- 2-atom Pd cluster on the clean TiSi2 (C54) (001) surface, lowest form found, including any reaction with the surface: r²SCAN+rVV10 (remark: this method missed its lab check; may include a change of the surface itself; it reacts with the surface, and a lower structure may well be missing; this method wrongly makes the bulk metal magnetic; the thin slab distorts; the surface is metastable, as it has a lower form) formation energy per atom relative to the bulk metal -0.80 eV